Calculated properties

At the r2SCAN+rVV10 level, the (112) surface of tetragonal (P42/nmc) ZrO2 (indexed on the primitive cell, with water at a chemical potential of -1.0 eV from a free molecule's energy at 0 K, lowest termination found) (remark: not checked against measurements) shows a water coverage of 5.4 H2O per nm².
At the r2SCAN+rVV10 level, Pca2_1-phase HfO2(001) (polar axis c, with water at a chemical potential of -1.5 eV from a free molecule's energy at 0 K, lowest termination found, mean of both sides, with H⁺ taken off on the polarization's positive face and H⁺ added on its negative one) (remark: not checked against measurements) shows a water coverage of 7.6 H2O per nm².
According to r2SCAN+rVV10, the (101) surface of rutile (P42/mnm) TiO2 (with water at a chemical potential of -1.0 eV from a free molecule's energy at 0 K, lowest termination found) (remark: not checked against measurements) has a water coverage of 6.0 H2O per nm².
At the r2SCAN+rVV10 level, the (110) surface of rock salt (Fm-3m) MgO (with water at a chemical potential of -1.5 eV from a free molecule's energy at 0 K, lowest termination found) (remark: not checked against measurements) shows a water coverage of 10.1 H2O per nm².
According to r2SCAN+rVV10, the (110) surface of tetragonal (P42/nmc) Hf0.5Zr0.5O2 (indexed on the primitive cell, with water at a chemical potential of -1.0 eV from a free molecule's energy at 0 K, lowest termination found) (remark: not checked against measurements) has a water coverage of 7.6 H2O per nm².